Computed values

| crystal | space group | functional | direct-transition absorption onset at α = 1 × 10⁴ cm⁻¹ [eV] | computed excess of the optical onset over the energy gap [eV] | direct-transition absorption onset at α = 10 × 10⁴ cm⁻¹ [eV] | coefficient of direct absorption for 589 nm light [per μm] | ideal solar conversion efficiency of a 0.5 micron thick PV cell without phonon-assisted absorption [%] |
|---|---|---|---|---|---|---|---|
| Na₄CoO₃ | Cc, monoclinic | r²SCAN+U shifted to the HSE06 gap | 2.92 | 0.16 | 4.30 | 0.00 | 5.3 |